crystal, case, functional, remark, isotropic ⁶⁹Ga hyperfine coupling [MHz], principal ⁶⁹Ga hyperfine value (smallest in size) [MHz], principal ⁶⁹Ga hyperfine value (middle in size) [MHz], principal ⁶⁹Ga hyperfine value (largest in size) [MHz]
amorphous InGaZnO4 of low density (4.75 g/cm³), "Ga atom (neighbours O at 1.80, 1.85 and 1.90 Å; nearest metal Zn at 2.87 Å; 3.84 Å from the defect) with the most spin in its sphere at an O vacancy holding one H (charge 0; as H on metal; the missing O was bonded to 1 Ga and 3 Zn; nearest metals Ga at 1.6 Å, Zn at 1.8 Å, Zn at 2.2 Å, Zn at 3.7 Å and Zn at 3.8 Å)", HSE06 on r²SCAN geometries, not checked against measurements; a learned potential made the glass; this method's Ga and In couplings were 30 to 70% too small in two measured radicals; the isotropic part lacks core polarization; this form is never the stable one in HSE06, 1786, 1715, 1721, 1921
amorphous-phase Ga2O3, "Ga atom (neighbours O at 1.82, 1.83, 1.87 and 1.88 Å; nearest metal Ga at 2.90 Å; 4.58 Å from the defect) at an O vacancy holding one H (charge 0; as H on metal; the missing O was bonded to 4 Ga; nearest metals Ga at 1.6 Å, Ga at 2.0 Å, Ga at 2.2 Å, Ga at 2.2 Å and Ga at 3.3 Å)", HSE06 on r²SCAN geometries, not checked against measurements; a learned potential made the glass; it may ionize in a larger cell; this method's Ga and In couplings were 30 to 70% too small in two measured radicals; the isotropic part lacks core polarization; this form is never the stable one in HSE06, 88.0, 83.0, 84.0, 96.0